Compound	Symmetry	System	Theory	Remark	Result
Hf2SnS4Se2	Cm	-	rVV10	doubtful	electron effective mass 0.71 m_e
AlTiRu	I4mm	-	LAK	-	density of states within about 0.2 eV of the Fermi level 0.366 states/eV per atom; mean Fermi velocity 2.847 10⁵ m/s; spin polarisation near the Fermi level 30.29 %; largest spin moment on one atom 0.631 μB
MoTlOCl4	C2	+1.5% biaxial strain in the (100) plane, other dimensions held	PBEsol+DMFT	-	largest lasting moment of a d shell in the paramagnet 0.907 μB; largest instantaneous moment of a d shell 1.720 μB
Si2CSn	Fmm2	(010) in-plane biaxial strain of +1.5%	PET-OMAD-S (machine-learned potential)	without LO-TO splitting	highest zone-center phonon 668 cm-1
Pb2CGe	P-4m2	-	DFT (r2SCAN)	-	density of states within about 0.2 eV of the Fermi level 0.222 states/eV per atom
BiSbSe3	P21/m	-	hybrid DFT (HSE06)	-	density 6.029 g/cm³; mean distance to the nearest neighbour 2.736 Å; lattice constant a 7.190 Å; lattice constant b 4.068 Å; lattice constant c 10.85 Å; β of the conventional cell 99.86 °
LaYMo2N6	Pm	-	revTPSS	doubtful: it includes the strain energy of another functional's geometry	energy of mixing from YMoN3 and LaMoN3 in the P21/m structure 16.71 meV/atom
Be2Br3I	Cm	fixed Be2Cl3I cell	TASK	-	calculated smallest direct gap 6.931 eV